1. amorphous SiO2 on β-Ga2O3(-201), model's 5 O atoms bonded to two Ga and one Si in the amorphous SiO2 in a stack: PBEsol on HSE06 geometries (remark: atoms' shifts narrowly missed their lab check; one small model of the interface; includes this model's interface dipole) mean initial-state O 1s binding-energy shift (relative to the mean line inside the β-Ga2O3) -0.02 eV, lowest initial-state O 1s binding-energy shift (relative to the mean line inside the β-Ga2O3) -0.52 eV, highest initial-state O 1s binding-energy shift (relative to the mean line inside the β-Ga2O3) 0.30 eV
2. amorphous InGaZnO4, 11 O atoms (those within 4 Å of the defect) at an O vacancy holding one H (charge +1; as H on metal; the missing O was bonded to 2 In, 1 Ga and 1 Zn; nearest metals Ga at 2.0 Å, In at 2.3 Å, Zn at 2.3 Å, In at 2.4 Å and Zn at 3.3 Å): r²SCAN (remark: not checked against measurements; a learned potential made the glass; without the cell's charged background, about 0.2 eV higher per unit of positive charge) mean O 1s binding energy shift in the initial-state approximation, relative to the same atoms without the defect 0.26 eV
3. amorphous In-Ga-Zn oxide (In:Ga:Zn = 1:1:4), 12 O atoms (those within 4 Å of the defect) at an O vacancy (charge +2; the missing O was bonded to 1 In, 1 Ga and 2 Zn; nearest metals Zn at 1.7 Å, Zn at 2.1 Å, Ga at 2.3 Å, In at 2.7 Å and Zn at 3.1 Å): r²SCAN (remark: not checked against measurements; a learned potential made the glass; without the cell's charged background, about 0.2 eV higher per unit of positive charge) mean O 1s binding energy shift in the initial-state approximation, relative to the same atoms without the defect 0.30 eV
4. amorphous In-Ga oxide (In:Ga = 2:1), 108 O atoms, defect-free, quenched sample 1: r²SCAN (remark: not checked against measurements; a learned potential made the glass) initial-state contribution to the oxygen 1s binding-energy shift, averaged over the 35 sites bonded to 2 indium and 1 gallium atoms and referenced to the average of all oxygen sites -0.14 eV, initial-state contribution to the oxygen 1s binding-energy shift, averaged over the 9 sites bonded to 2 indium and 2 gallium atoms and referenced to the average of all oxygen sites 0.33 eV, initial-state ΔBE(O 1s), avg. of the 11 atoms bonded to 3 In vs. avg. of all O -0.31 eV, initial-state contribution to the oxygen 1s binding-energy shift, averaged over the 17 sites bonded to 3 indium and 1 gallium atoms and referenced to the average of all oxygen sites 0.09 eV, initial-state ΔBE(O 1s), avg. of the 20 atoms bonded to 4 In vs. avg. of all O 0.03 eV, initial-state contribution to the oxygen 1s binding-energy shift, averaged over the 13 sites bonded to 1 indium and 2 gallium atoms and referenced to the average of all oxygen sites 0.10 eV
5. In2O3 (amorphous), 12 O atoms (those within 4 Å of the defect) at an O vacancy (charge +2; the missing O was bonded to 3 In; nearest metals In at 2.1 Å, In at 2.1 Å, In at 2.3 Å, In at 3.5 Å and In at 3.6 Å): r²SCAN (remark: not checked against measurements; a learned potential made the glass; includes a lasting rearrangement of the glass; without the cell's charged background, about 0.2 eV higher per unit of positive charge) mean O 1s binding energy shift in the initial-state approximation, relative to the same atoms without the defect 0.01 eV
6. sandwich of m-phase HfO2(010) between molybdenum (110) slabs (oxygen content raised by 5.6 atoms per nm²), model's 2 O atoms bonded to three Mo and two Hf in the monoclinic HfO2(010) in a stack: PBEsol on r2SCAN geometries (remark: atoms' shifts narrowly missed their lab check; one small model of the interface; the shift's zero is unsure by a few tenths of an eV) site-averaged O 1s core-level binding-energy shift (initial-state approximation, referenced to the mean for monoclinic HfO2(010) sites 3 to 5.5 Å from the metal) 0.65 eV, lower end of the range of initial-state O 1s binding-energy shifts, relative to the line averaged over the region of monoclinic HfO2(010) lying 3 to 5.5 Å from the metal 0.64 eV, initial-state shift of the oxygen 1s binding energy (highest value, relative to the mean in monoclinic HfO2(010) at 3–5.5 Å from the metal) 0.66 eV
7. amorphous indium gallium oxide with an atomic In:Ga ratio of 3:1, 11 non-hydroxyl O atoms (those within 4 Å of the defect) at interstitial H (charge +1; as a hydroxyl; nearest metals In at 2.7 Å, In at 2.8 Å, In at 2.8 Å, Ga at 3.0 Å and In at 3.2 Å): r²SCAN (remark: not checked against measurements; a learned potential made the glass; includes a lasting rearrangement of the glass; without the cell's charged background, about 0.2 eV higher per unit of positive charge) mean O 1s binding energy shift in the initial-state approximation, relative to the same atoms without the defect -0.02 eV
8. amorphous SiO2 capped with amorphous Y2O3, model's 50 O atoms bonded to two Si in the amorphous SiO2 in a stack: PBEsol on HSE06 geometries (remark: atoms' shifts narrowly missed their lab check; one small model of the interface; includes this model's interface dipole) mean initial-state O 1s BE shift vs. the mean line inside the a-Y2O3 1.38 eV, minimum O 1s binding-energy shift in the initial-state approximation, referenced to the mean line inside the amorphous Y2O3 layer 1.02 eV, maximum initial-state O 1s core-level shift relative to the mean line inside the amorphous Y2O3 2.24 eV
9. amorphous indium zinc oxide with an atomic In:Zn ratio of 1:1, 12 non-hydroxyl O atoms (those within 4 Å of the defect) at interstitial H (charge -1; as a hydroxyl; nearest metals Zn at 2.4 Å, Zn at 2.4 Å, Zn at 2.5 Å, In at 2.7 Å and In at 3.0 Å): r²SCAN (remark: not checked against measurements; a learned potential made the glass; it may ionize in a larger cell; metals trap two of the electrons, and in HSE06 such forms are almost never as stable as charge +1; without the cell's charged background, about 0.2 eV higher per unit of positive charge) mean O 1s binding energy shift in the initial-state approximation, relative to the same atoms without the defect -0.12 eV
10. amorphous indium gallium zinc oxide with an atomic ratio of In:Ga:Zn = 1:3:6, 84 O atoms, defect-free, quenched sample 2: r²SCAN (remark: not checked against measurements; a learned potential made the glass) initial-state contribution to the oxygen 1s binding-energy shift, averaged over the 5 sites bonded to 2 gallium and 1 zinc atoms and referenced to the average of all oxygen sites 0.10 eV, initial-state contribution to the oxygen 1s binding-energy shift, averaged over the 6 sites bonded to 2 gallium and 2 zinc atoms and referenced to the average of all oxygen sites 0.28 eV, initial-state contribution to the oxygen 1s binding-energy shift, averaged over the 12 sites bonded to 1 gallium and 2 zinc atoms and referenced to the average of all oxygen sites -0.33 eV, initial-state contribution to the oxygen 1s binding-energy shift, averaged over the 19 sites bonded to 1 gallium and 3 zinc atoms and referenced to the average of all oxygen sites 0.13 eV, initial-state contribution to the oxygen 1s binding-energy shift, averaged over the 3 sites bonded to 2 indium and 2 zinc atoms and referenced to the average of all oxygen sites 0.11 eV, average initial-state O 1s binding energy shift of the 6 atoms coordinated by 1 In, 1 Ga and 1 Zn relative to the overall O average -0.28 eV
11. amorphous Ga-Zn oxide (Ga:Zn = 5:1), 13 non-hydroxyl O atoms (those within 4 Å of the defect) at interstitial H (charge +1; as a hydroxyl; nearest metals Ga at 2.4 Å, Zn at 2.4 Å, Ga at 2.6 Å, Ga at 3.1 Å and Ga at 3.2 Å): r²SCAN (remark: not checked against measurements; a learned potential made the glass; without the cell's charged background, about 0.2 eV higher per unit of positive charge) mean O 1s binding energy shift in the initial-state approximation, relative to the same atoms without the defect 0.31 eV
12. amorphous indium gallium zinc oxide with an atomic ratio of In:Ga:Zn = 2:2:1, 13 non-hydroxyl O atoms (those within 4 Å of the defect) at interstitial H (charge +1; as a hydroxyl; nearest metals Ga at 2.4 Å, In at 2.5 Å, Ga at 2.7 Å, Ga at 2.8 Å and In at 3.2 Å): r²SCAN (remark: not checked against measurements; a learned potential made the glass; without the cell's charged background, about 0.2 eV higher per unit of positive charge) mean O 1s binding energy shift in the initial-state approximation, relative to the same atoms without the defect 0.03 eV
13. amorphous indium zinc oxide with an atomic In:Zn ratio of 5:1, 102 O atoms, defect-free, quenched sample 1: r²SCAN (remark: not checked against measurements; a learned potential made the glass) initial-state contribution to the oxygen 1s binding-energy shift, averaged over the 4 sites bonded to 2 indium and 1 zinc atoms and referenced to the average of all oxygen sites -0.20 eV, initial-state contribution to the oxygen 1s binding-energy shift, averaged over the 8 sites bonded to 2 indium and 2 zinc atoms and referenced to the average of all oxygen sites 0.15 eV, initial-state ΔBE(O 1s), avg. of the 22 atoms bonded to 3 In vs. avg. of all O -0.28 eV, initial-state contribution to the oxygen 1s binding-energy shift, averaged over the 29 sites bonded to 3 indium and 1 zinc atoms and referenced to the average of all oxygen sites 0.06 eV, initial-state ΔBE(O 1s), avg. of the 34 atoms bonded to 4 In vs. avg. of all O 0.12 eV, initial-state contribution to the oxygen 1s binding-energy shift, averaged over the 3 sites bonded to 4 indium and 1 zinc atoms and referenced to the average of all oxygen sites -0.03 eV
14. Al2SiO5 on (0001) GaN, model's 9 O atoms bonded to two Al and one Ga in the amorphous Al2SiO5 in a stack: PBEsol on HSE06 geometries (remark: atoms' shifts narrowly missed their lab check; one small model of the interface) mean initial-state O 1s BE shift vs. the mean line inside the a-Al2SiO5 0.19 eV, minimum O 1s binding-energy shift in the initial-state approximation, referenced to the mean line inside the amorphous Al2SiO5 layer -0.36 eV, maximum initial-state O 1s core-level shift relative to the mean line inside the amorphous Al2SiO5 0.49 eV
15. amorphous indium gallium zinc oxide with an atomic ratio of In:Ga:Zn = 3:1:2, 12 O atoms (those within 4 Å of the defect) at an O vacancy (charge 0; the missing O was bonded to 3 In; nearest metals In at 1.8 Å, In at 1.8 Å, In at 2.1 Å, Ga at 3.6 Å and Zn at 3.7 Å): r²SCAN (remark: not checked against measurements; a learned potential made the glass) mean O 1s binding energy shift in the initial-state approximation, relative to the same atoms without the defect 0.02 eV
16. Mo(110)/a-Al2O3/Mo(110) (+6.2 O/nm²), model's 15 O atoms bonded to three Mo and one Al in the amorphous Al2O3 in a stack: PBEsol on r2SCAN geometries (remark: atoms' shifts narrowly missed their lab check; one small model of the interface; the stack has a lower, rebuilt form; the shift's zero is unsure by a few tenths of an eV) average O 1s binding energy shift without final-state screening, with zero at the mean line in amorphous Al2O3 at a distance of 3 to 5.5 Å from the metal 0.78 eV, lowest initial-state O 1s chemical shift referenced to the mean peak position in amorphous Al2O3 between 3 and 5.5 Å from the metal 0.60 eV, maximum initial-state O 1s core-level shift relative to the mean line in amorphous Al2O3 3 to 5.5 Å from the metal 1.09 eV
17. amorphous indium gallium zinc oxide with an atomic ratio of In:Ga:Zn = 2:3:1, 11 non-hydroxyl O atoms (those within 4 Å of the defect) at interstitial H (charge -1; as a hydroxyl; nearest metals Ga at 2.5 Å, Ga at 2.6 Å, Ga at 2.6 Å, In at 2.9 Å and In at 2.9 Å): r²SCAN (remark: not checked against measurements; a learned potential made the glass; it may ionize in a larger cell; metals trap two of the electrons, and in HSE06 such forms are almost never as stable as charge +1; without the cell's charged background, about 0.2 eV higher per unit of positive charge) mean O 1s binding energy shift in the initial-state approximation, relative to the same atoms without the defect -0.13 eV
18. amorphous indium gallium zinc oxide with an atomic ratio of In:Ga:Zn = 2:1:1, 21 O atoms (those within 4 Å of the defect) at an O vacancy holding one H (charge -1; as H on metal; the missing O was bonded to 1 In, 1 Ga and 1 Zn; nearest metals In at 2.2 Å, In at 2.6 Å, Ga at 3.3 Å, Zn at 3.6 Å and Ga at 3.8 Å): r²SCAN (remark: not checked against measurements; a learned potential made the glass; it may ionize in a larger cell; metals trap two of the electrons, and in HSE06 such forms are almost never as stable as charge +1; includes a lasting rearrangement of the glass; without the cell's charged background, about 0.2 eV higher per unit of positive charge) mean O 1s binding energy shift in the initial-state approximation, relative to the same atoms without the defect -0.07 eV
19. amorphous indium gallium zinc oxide with an atomic ratio of In:Ga:Zn = 3:1:1, 10 non-hydroxyl O atoms (those within 4 Å of the defect) at interstitial H (charge +1; as a hydroxyl; nearest metals In at 2.6 Å, In at 2.7 Å, Zn at 2.9 Å, In at 2.9 Å and In at 3.1 Å): r²SCAN (remark: not checked against measurements; a learned potential made the glass; without the cell's charged background, about 0.2 eV higher per unit of positive charge) mean O 1s binding energy shift in the initial-state approximation, relative to the same atoms without the defect 0.10 eV
20. amorphous indium gallium zinc oxide with an atomic ratio of In:Ga:Zn = 4:2:3, 12 O atoms (those within 4 Å of the defect) at an O vacancy (charge +2; the missing O was bonded to 1 In, 1 Ga and 1 Zn; nearest metals Zn at 2.0 Å, Ga at 2.5 Å, In at 2.5 Å, Zn at 3.2 Å and Ga at 3.6 Å): r²SCAN (remark: not checked against measurements; a learned potential made the glass; without the cell's charged background, about 0.2 eV higher per unit of positive charge) mean O 1s binding energy shift in the initial-state approximation, relative to the same atoms without the defect 0.32 eV
21. amorphous In-Ga-Zn oxide (In:Ga:Zn = 2:1:2), 15 O atoms (those within 4 Å of the defect) at an O vacancy holding one H (charge -1; as H on metal; the missing O was bonded to 3 In and 1 Ga; nearest metals Ga at 1.6 Å, In at 2.2 Å, In at 2.4 Å, In at 2.5 Å and Ga at 3.4 Å): r²SCAN (remark: not checked against measurements; a learned potential made the glass; the structure isn't a minimum in HSE06; it may ionize in a larger cell; metals trap two of the electrons, and in HSE06 such forms are almost never as stable as charge +1; without the cell's charged background, about 0.2 eV higher per unit of positive charge) mean O 1s binding energy shift in the initial-state approximation, relative to the same atoms without the defect -0.07 eV
22. amorphous indium zinc oxide with an atomic In:Zn ratio of 2:1, 14 O atoms (those within 4 Å of the defect) at an O vacancy holding one H (charge +1; as H on metal; the missing O was bonded to 3 In; nearest metals In at 2.0 Å, In at 2.1 Å, In at 2.8 Å, In at 3.3 Å and In at 3.7 Å): r²SCAN (remark: not checked against measurements; a learned potential made the glass; without the cell's charged background, about 0.2 eV higher per unit of positive charge) mean O 1s binding energy shift in the initial-state approximation, relative to the same atoms without the defect 0.09 eV
23. amorphous In-Ga-Zn oxide (In:Ga:Zn = 2:1:3), 13 O atoms (those within 4 Å of the defect) at an O vacancy (charge 0; the missing O was bonded to 1 In, 1 Ga and 2 Zn; nearest metals Zn at 1.7 Å, In at 1.7 Å, Ga at 2.0 Å, Zn at 2.4 Å and Zn at 3.5 Å): r²SCAN (remark: not checked against measurements; a learned potential made the glass; it may ionize in a larger cell; includes a lasting rearrangement of the glass) mean O 1s binding energy shift in the initial-state approximation, relative to the same atoms without the defect -0.08 eV
24. amorphous InGa3Zn2O8 capped with amorphous Al2O3, model's 4 O atoms bonded to two In, one Ga and one Zn in the amorphous InGa3Zn2O8 in a stack: PBEsol on HSE06 geometries (remark: atoms' shifts narrowly missed their lab check; one small model of the interface) mean initial-state O 1s BE shift vs. the mean line inside the a-InGa3Zn2O8 0.03 eV, minimum O 1s binding-energy shift in the initial-state approximation, referenced to the mean line inside the amorphous InGa3Zn2O8 layer -0.60 eV, maximum initial-state O 1s core-level shift relative to the mean line inside the amorphous InGa3Zn2O8 0.24 eV
25. amorphous In-Ga-Zn oxide (In:Ga:Zn = 10:1:1), 13 O atoms (those within 4 Å of the defect) at an O vacancy (charge 0; the missing O was bonded to 3 In; nearest metals In at 1.7 Å, In at 2.1 Å, In at 2.1 Å, In at 3.1 Å and In at 3.6 Å): r²SCAN (remark: not checked against measurements; a learned potential made the glass) mean O 1s binding energy shift in the initial-state approximation, relative to the same atoms without the defect 0.11 eV
26. amorphous In-Ga oxide (In:Ga = 1:2), 12 non-hydroxyl O atoms (those within 4 Å of the defect) at interstitial H (charge +1; as a hydroxyl; nearest metals Ga at 2.5 Å, In at 2.6 Å, In at 2.6 Å, In at 2.9 Å and In at 2.9 Å): r²SCAN (remark: not checked against measurements; a learned potential made the glass; includes a lasting rearrangement of the glass; without the cell's charged background, about 0.2 eV higher per unit of positive charge) mean O 1s binding energy shift in the initial-state approximation, relative to the same atoms without the defect 0.06 eV
27. W(110)/a-SiO2/W(110) (+1.8 O/nm²), model's 70 O atoms bonded to two Si in the amorphous SiO2 in a stack: PBEsol on r2SCAN geometries (remark: atoms' shifts narrowly missed their lab check; one small model of the interface; the stack has a lower, rebuilt form; the shift's zero is unsure by a few tenths of an eV) average O 1s binding energy shift without final-state screening, with zero at the mean line in amorphous SiO2 at a distance of 3 to 5.5 Å from the metal 0.00 eV, lowest initial-state O 1s chemical shift referenced to the mean peak position in amorphous SiO2 between 3 and 5.5 Å from the metal -0.34 eV, maximum initial-state O 1s core-level shift relative to the mean line in amorphous SiO2 3 to 5.5 Å from the metal 0.22 eV
28. amorphous gallium zinc oxide with an atomic Ga:Zn ratio of 1:5, 10 O atoms (those within 4 Å of the defect) at an O vacancy (charge +2; the missing O was bonded to 1 Ga and 3 Zn; nearest metals Zn at 2.1 Å, Zn at 2.2 Å, Zn at 2.3 Å, Ga at 2.4 Å and Zn at 3.5 Å): r²SCAN (remark: not checked against measurements; a learned potential made the glass; includes a lasting rearrangement of the glass; without the cell's charged background, about 0.2 eV higher per unit of positive charge) mean O 1s binding energy shift in the initial-state approximation, relative to the same atoms without the defect 0.29 eV
29. amorphous In-Ga-Zn oxide (In:Ga:Zn = 3:2:1), 10 O atoms (those within 4 Å of the defect) at an O vacancy (charge +2; the missing O was bonded to 3 In and 1 Ga; nearest metals Ga at 2.1 Å, In at 2.3 Å, In at 2.4 Å, In at 2.8 Å and Zn at 2.9 Å): r²SCAN (remark: not checked against measurements; a learned potential made the glass; includes a lasting rearrangement of the glass; without the cell's charged background, about 0.2 eV higher per unit of positive charge) mean O 1s binding energy shift in the initial-state approximation, relative to the same atoms without the defect -0.06 eV
30. amorphous indium gallium zinc oxide with an atomic ratio of In:Ga:Zn = 1:1:2, 90 O atoms, defect-free, quenched sample 6: r²SCAN (remark: not checked against measurements; a learned potential made the glass) initial-state contribution to the oxygen 1s binding-energy shift, averaged over the 10 sites bonded to 2 gallium and 1 zinc atoms and referenced to the average of all oxygen sites -0.01 eV, initial-state contribution to the oxygen 1s binding-energy shift, averaged over the 3 sites bonded to 2 gallium and 2 zinc atoms and referenced to the average of all oxygen sites 0.83 eV, initial-state contribution to the oxygen 1s binding-energy shift, averaged over the 6 sites bonded to 1 gallium and 2 zinc atoms and referenced to the average of all oxygen sites -0.26 eV, initial-state contribution to the oxygen 1s binding-energy shift, averaged over the 5 sites bonded to 2 indium and 1 gallium atoms and referenced to the average of all oxygen sites -0.12 eV, average initial-state O 1s binding energy shift of the 6 atoms coordinated by 2 In, 1 Ga and 1 Zn relative to the overall O average 0.13 eV, initial-state contribution to the oxygen 1s binding-energy shift, averaged over the 15 sites bonded to 2 indium and 2 zinc atoms and referenced to the average of all oxygen sites -0.03 eV
31. amorphous In2O3 capped with amorphous HfO2, model's 4 O atoms bonded to two Hf and two In in the amorphous HfO2 in a stack: PBEsol on HSE06 geometries (remark: atoms' shifts narrowly missed their lab check; one small model of the interface; includes this model's interface dipole) mean initial-state O 1s BE shift vs. the mean line inside the a-In2O3 0.02 eV, minimum O 1s binding-energy shift in the initial-state approximation, referenced to the mean line inside the amorphous In2O3 layer -0.10 eV, maximum initial-state O 1s core-level shift relative to the mean line inside the amorphous In2O3 0.24 eV
32. amorphous indium gallium oxide with an atomic In:Ga ratio of 1:1, 12 O atoms (those within 4 Å of the defect) at interstitial H (charge -1; as H on metal; nearest metals In at 1.8 Å, Ga at 2.7 Å, In at 2.8 Å, Ga at 2.9 Å and Ga at 3.1 Å): r²SCAN (remark: not checked against measurements; a learned potential made the glass; usually not the lowest form at this charge; without the cell's charged background, about 0.2 eV higher per unit of positive charge) mean O 1s binding energy shift in the initial-state approximation, relative to the same atoms without the defect -0.06 eV